Calculated properties

[r²SCAN+rVV10] Si(111) with one H on every top Si atom after H→I exchange of 7.8 per nm², removal of one surface atom as SiI(g), surface area of 1.15 nm² per cell (remark: not checked against measurements; an upper bound): removal energy at the easiest site found, with any ligands taken from the surface = 5.83 eV
[r²SCAN+rVV10] initially bare Cu(110), after adsorbing 11.2 N per nm², removal of one surface atom as Cu(g), 0.72 nm² cell (remark: not checked against measurements; a rebuilt layer, which a real surface needn't reach; an upper bound): removal energy at the easiest site found, with any ligands taken from the surface = 4.48 eV